First-principles data

Within PBE+D3(BJ), TiMoSe2Te2 in P-6m2 (+1.6% biaxial strain in the (0001) plane) is found to have a volume of 22.9 Å³/atom.
TiSiC₂ in P6₃mc, No. 186 was studied in PBE (remark: doubtful), where its hole mass (harmonic mean over directions) equals 1.629 m_e.
Within AM05, ZrSc₂SrO₆ in R32, No. 155 is found to have a calculated band gap of 3.15 eV.
NbRb₃O₈ in I4̄2m, No. 121 (in the unit cell of K₃NbO₈) was studied in PBEsol, where its static permittivity equals 7.8.
Within PBEsol, TiVO4 in Pnc2 is found to have a density of states within about 0.4 eV of the Fermi level of 0.420 states/eV per atom, a spin polarisation near the Fermi level of 91.41 % and a largest spin moment on one atom of 0.937 μB.
AlIn₄N₅ in R3̄m, No. 166 (in the unit cell of Sc₄AlN₅) was studied in PBEsol, where its calculated smallest direct gap equals 1.398 eV.
Within PET-OMat-S (machine-learned potential), MnTaGe₄ in C2/m, No. 12 (uniaxial [010] strain of +2.4%, laterally clamped) is found to have an energy relative to the unstrained cell of 3.759 meV/atom and a uniaxial stress, positive in tension of 3.547 GPa.
MoC in P6₃/mmc, No. 194 (in the unit cell of MoN) was studied in PBEsol, where its density of states within about 0.2 eV of the Fermi level equals 0.353 states/eV per atom and its mean Fermi velocity equals 3.751 10⁵ m/s.